Simulation summary

| Compound | Symmetry | Case | Functional | Remark | Result |
|---|---|---|---|---|---|
| MnCo3Pt2Ni2 | P-4m2 | at 12 GPa | r2SCAN meta-GGA | - | electronic density of states near the Fermi level (within about 0.2 eV) 0.544 states/eV per atom; spin polarization ratio near the Fermi energy -49.79 %; highest spin magnetic moment among all atomic sites 3.662 μB |
| Ca2WO4 | I4/mmm | - | r2SCAN meta-GGA | - | electronic density of states near the Fermi level (within about 0.2 eV) 0.322 states/eV per atom |
| MnFe6Ge | P-6m2 | +2.4% uniaxial strain along [11-20] | DFT (PBEsol) | doubtful: the cells may differ in a second way, such as a distortion that only some of them made, so their differences needn't come from the stated change | electronic density of states near the Fermi level (within about 0.2 eV) 1.066 states/eV per atom |
| Zr2InN | P6_3/mmc | +1% uniaxial strain along [0001] | MGGAC | - | electronic density of states near the Fermi level (within about 0.2 eV) 0.398 states/eV per atom |
| Li4IrAuIn2 | P-6m2 | on the lattice of Mg4IrAuIn2 | HSE06 hybrid DFT | doubtful | electronic density of states near the Fermi level (within about 0.2 eV) 0.419 states/eV per atom |
| FeMn | Pmma | - | WC | - | electronic density of states near the Fermi level (within about 0.2 eV) 1.163 states/eV per atom; average Fermi velocity 2.998 10⁵ m/s |
| Au4Ga3Bi3 | P3m1 | +1% biaxial strain in the (0001) plane, other dimensions held | DFT (PBEsol) | - | electronic density of states near the Fermi level (within about 0.2 eV) 0.394 states/eV per atom; strain energy per atom 2.512 meV per atom; average in-plane normal stress (+ tensile, − compressive) 1.706 GPa |
| Ir2NiCu2Al5 | Cm | +1.5% biaxial strain in the (010) plane | HSE06 hybrid DFT | - | electronic density of states near the Fermi level (within about 0.2 eV) 0.292 states/eV per atom |
| YTiPt2 | P4/mmm | - | LDA (VWN) | - | electronic density of states near the Fermi level (within about 0.2 eV) 0.797 states/eV per atom; average Fermi velocity 3.750 10⁵ m/s |
| Ge5Si4C | Imm2 | at 2.5 GPa | BEEF-vdW | - | electronic density of states near the Fermi level (within about 0.2 eV) 0.048 states/eV per atom |
| Ag2CuIn2 | C2/m | -1.5% biaxial strain in the (010) plane | r2SCAN meta-GGA | - | electronic density of states near the Fermi level (within about 0.2 eV) 0.264 states/eV per atom; strain energy per atom 3.616 meV per atom; average in-plane normal stress (+ tensile, − compressive) -2.078 GPa |
| MoTi2C | Cmcm | - | DFT-LDA | - | electronic density of states near the Fermi level (within about 0.2 eV) 0.702 states/eV per atom |
| TiPt2Al5 | I4/mmm | -2.4% uniaxial strain along [100] | DFT-LDA | - | electronic density of states near the Fermi level (within about 0.2 eV) 0.310 states/eV per atom |
| In2Bi3Sb | P-6m2 | -4.5% uniaxial strain along [0001] | DFT-LDA | doubtful: the k-mesh, or the interpolation on it, may be too coarse | electronic density of states near the Fermi level (within about 0.2 eV) 0.447 states/eV per atom; strain energy per atom 24.69 meV per atom; stress along the uniaxial loading direction (positive for tension) -7.150 GPa |
| CaRuPb2O6 | R-3 | +4.5% uniaxial strain along [1-100], other dimensions held | HSE06 hybrid DFT | - | electronic density of states near the Fermi level (within about 0.2 eV) 0.181 states/eV per atom; spin polarization ratio near the Fermi energy 99.74 %; highest spin magnetic moment among all atomic sites 1.539 μB |
| ordered Hf0.5Ti0.5Rh3 | P4/mmm | -1.2% biaxial strain in the (001) plane | HSE06 hybrid DFT | - | electronic density of states near the Fermi level (within about 0.2 eV) 0.593 states/eV per atom; strain energy per atom 5.053 meV per atom; average in-plane normal stress (+ tensile, − compressive) -5.106 GPa |